Relaxed structures from a DFT study of the aqueous cleavage of the Si-Sb bond of Si(OH)3-SbH2 (a cluster model of antimony-doped silicon) by OH⁻; 3 further explicit waters

They can include metastable forms and fragments. Learned potentials proposed many of the starting structures.

The reactants' complex (12 H, 7 O, 1 Sb and 1 Si atoms, charge -1, singlet), relaxed in B3LYP-D4 in a continuum of water:
21
pbc="F F F"
O 0.127 -0.796 -2.171
Si -0.054 -0.8 -0.522
O -0.957 0.388 0.046
O -0.667 -2.321 -0.26
Sb 2.256 -0.665 0.694
O -0.367 2.775 -0.843
O -1.288 -2.581 2.418
O -1.628 0.124 2.561
O 0.929 1.713 -2.996
H 0.444 0.064 -2.542
H -0.636 1.872 -0.471
H -0.894 -2.508 0.683
H 2.697 0.759 -0.166
H 3.07 -1.659 -0.452
H -1.196 3.211 -1.089
H -0.497 -2.831 2.918
H -1.402 -1.609 2.588
H -0.953 0.573 3.091
H -1.356 0.279 1.597
H 1.88 1.814 -2.838
H 0.492 2.198 -2.248

The products' complex (12 H, 7 O, 1 Sb and 1 Si atoms, charge -1, singlet), relaxed in B3LYP-D4 in a continuum of water:
21
pbc="F F F"
O -1.83 1.945 0.173
Si -1.912 0.334 -0.257
O -1.778 -0.544 1.138
O -0.894 -0.085 -1.395
Sb 1.786 1.382 1.428
O -3.478 0.174 -0.791
O 0.83 1.66 -2.376
O 0.857 -1.98 -1.202
O 0.389 -2.191 1.449
H -1.007 2.207 0.617
H -0.987 -1.126 1.259
H 0.163 1.014 -1.99
H 2.268 0.149 2.526
H 3.177 2.321 1.806
H -4.181 0.392 -0.162
H 1.567 1.641 -1.748
H 2.601 0.611 0.127
H 0.526 -2.741 -1.7
H 0.147 -1.258 -1.304
H 0.657 -2.188 0.491
H 1.098 -1.717 1.909

An intermediate (12 H, 7 O, 1 Sb and 1 Si atoms, charge -1, singlet), relaxed in B3LYP-D4 in a continuum of water:
21
pbc="F F F"
O -0.209 -1.596 0.451
Si -0.974 -0.099 0.694
O -2.284 0.077 1.738
O -2.016 -0.397 -0.677
Sb 0.914 0.235 2.737
O 2.385 1.436 -0.622
O -0.291 1.314 0.032
O 1.947 -1.232 -1.373
O -0.41 -0.685 -2.96
H -0.691 -2.157 -0.181
H -2.027 0.291 2.646
H -2.786 0.185 -0.74
H 0.16 1.598 3.488
H 0.152 -0.827 3.868
H 1.438 1.461 -0.341
H 0.445 -0.876 -2.519
H -0.688 1.555 -0.822
H 2.225 -0.31 -1.171
H 1.312 -1.438 -0.655
H -1.037 -0.568 -2.21
H 2.433 2.033 -1.384

An intermediate (12 H, 7 O, 1 Sb and 1 Si atoms, charge -1, singlet), relaxed in B3LYP-D4 in a continuum of water:
21
pbc="F F F"
O 2.048 0.389 0.618
Si 1.68 0.041 -0.938
O 1.553 -1.546 -1.281
O 2.969 0.621 -1.768
Sb -0.85 -0.348 2.583
O -2.121 -0.649 -1.067
O -0.616 -2.819 -0.312
O 0.265 0.77 -1.352
O -0.523 2.635 0.41
H 1.29 0.35 1.256
H -1.264 -2.114 -0.563
H 3.053 0.391 -2.705
H -2.308 0.188 1.817
H -1.239 0.573 3.996
H -2.45 -0.311 -0.218
H -0.588 -2.78 0.659
H 0.775 -2.05 -0.917
H -1.306 -0.122 -1.233
H -0.002 1.55 -0.793
H 0.184 3.252 0.659
H -0.551 1.98 1.148
